DFT results

SevenNet-0 (machine-learned potential) run on TaPt (Pmma), Fe substituting for Pt, 1 in 16 finished: substitution energy = 1.31 eV
r2SCAN run on Au-Cu-Zn compound AuCu₂Zn (Pmmm), silver substitutional on copper (AgCu), 1 in 16 finished: substitution energy = 0.27 eV
HSE06 run on Cs2AcYS4 (P2/m), As substituting for S (next to 2 Ac and 1 Y), 1 in 16 (remark: doubtful: it includes the strain energy of another functional's geometry) finished: substitution energy = 3.18 eV
r²SCAN+rVV10 run on Fe4Al3B2 (P4/mmm), Sn substituting for Al (next to 2 Al, 4 B and 8 Fe), 1 in 12 finished: substitution energy = 3.48 eV
HSE06 run on brownmillerite Ca₂Al₂O₅, antimony substitutional on calcium (SbCa), 1 in 8 finished: substitution energy = 7.00 eV
PET-OMat-S (machine-learned potential) run on zirconium palladium silicide (ZrPdSi) (Pnma), vanadium substitutional on zirconium, 1 in 8 finished: substitution energy = 1.73 eV
SevenNet-0+D3(BJ) (machine-learned potential) run on 3R-ScCuO₂, tellurium substitutional on copper (TeCu), 1 in 7 finished: substitution energy = 0.31 eV
SCAN+rVV10 run on GaAl₃PAs₃ (Pmm2), mercury substitutional on gallium (HgGa), 1 in 4 (remark: doubtful: it includes the strain energy of another functional's geometry) finished: substitution energy = 1.78 eV
PBEsol run on strontium aluminum oxide (SrAl₄O₇) (C2/c), copper substitutional on aluminum (CuAl) (site 2 of 2), 1 in 16 finished: substitution energy = 7.96 eV
PBEsol run on α-NaVO₃, nitrogen substitutional on oxygen (N_O) (2-fold site), 1 in 24 finished: substitution energy = 4.99 eV
r2SCAN run on zirconium cobalt boride (Zr₂Co₆B) (Fm3̄m), iron substitutional on cobalt (FeCo), 1 in 24 finished: substitution energy = 0.51 eV
LDA run on CdAlSbSe (R3m), tin substitutional on antimony (SnSb), 1 in 16 (remark: doubtful: it includes the strain energy of another functional's geometry) finished: substitution energy = 1.33 eV
mBEEF run on rubidium calcium thorium selenide (Rb₂CaThSe₄) (P2/m), cerium substitutional on thorium (CeTh), 1 in 4 (remark: doubtful: it includes the strain energy of another functional's geometry) finished: substitution energy = 0.55 eV
PBEsol run on cobalt nickel silicide (Co₃NiSi₈) (P4/mmm), aluminum substitutional on cobalt (AlCo) (site 1 of 2), 1 in 12 finished: substitution energy = 3.14 eV
r2SCAN run on lanthanum aluminum germanide (LaAl₃Ge₂) (P6₃/mmc), zinc substitutional on aluminum (ZnAl) (7-fold site), 1 in 18 finished: substitution energy = -0.03 eV
PBEsol run on wolframite InTaO₄, calcium substitutional on indium (CaIn), 1 in 4 finished: substitution energy = -1.27 eV
r2SCAN run on Ag-Al compound AgAl₅ (P3̄m1), silicon substitutional on aluminum (SiAl) (site 1 of 3), 1 in 20 finished: substitution energy = 0.63 eV
PBEsol run on Ni-Cu-Al compound Ni₂CuAl₃ (P4/mmm), gold substitutional on copper (AuCu), 1 in 4 finished: substitution energy = -0.05 eV
MS0 run on Pt₃TeS₄Se, iodine substitutional on sulfur (IS) (site 1 of 2) in a sheet, 1 in 16 (remark: doubtful: it includes the strain energy of another functional's geometry) finished: substitution energy = 0.98 eV
r2SCAN run on CuZnBi, Ge substituting for Bi in a sheet, 1 in 8 finished: substitution energy = 0.66 eV
PBEsol run on Si₁₁C (P3m1), germanium substitutional on carbon (GeC), 1 in 4 finished: substitution energy = -2.78 eV
SCAN+rVV10 run on zinc-blende CdSe (F-43m), Hg substituting for Cd, 1 in 16 (remark: doubtful: it includes the strain energy of another functional's geometry) finished: substitution energy = 1.01 eV
PET-OMat-S (machine-learned potential) run on Ga₃Al₄P₆As (Cm), lead substitutional on gallium (PbGa) (site 1 of 3), 1 in 9 finished: substitution energy = 1.80 eV
rVV10 run on InSb-I, aluminum substitutional on indium (AlIn), 1 in 16 (remark: doubtful: it includes the strain energy of another functional's geometry) finished: substitution energy = -0.11 eV
PBEsol run on zinc-blende Si₀.₅Ge₀.₅, hydrogen substitutional on germanium (HGe), 1 in 27 (remark: doubtful) finished: substitution energy = 2.42 eV
PBEsol run on Sc₆As₅Te (C2/m), gallium substitutional on scandium (GaSc) (site 2 of 2), 1 in 18 finished: substitution energy = 3.56 eV
BEEF-vdW run on Rh-In-Sn compound Rh₂In₂Sn (P4/mbm), germanium substitutional on tin (GeSn), 1 in 6 finished: substitution energy = 0.26 eV
PET-MAD-S 1.6 (machine-learned potential) run on GeSi7 (C2/m), P substituting for Ge, 1 in 6 finished: substitution energy = 0.13 eV
r²SCAN+rVV10 run on 2H-MoS₂, palladium substitutional on molybdenum (PdMo), 1 in 18 finished: substitution energy = 5.11 eV
r2SCAN run on YRh2GaSi (P4/nmm), Hf substituting for Y, 1 in 8 (remark: doubtful) finished: substitution energy = 1.01 eV
PET-OMat-S (machine-learned potential) run on hexagonal GeSb4Te7 (P-3m1), Ni substituting for Ge, 1 in 4 (remark: doubtful: it includes the strain energy of another functional's geometry) finished: substitution energy = 0.70 eV
r2SCAN run on Ni-Ga-Sn compound NiGaSn (F4̄3m), silicon substitutional on gallium (SiGa), 1 in 8 finished: substitution energy = 0.37 eV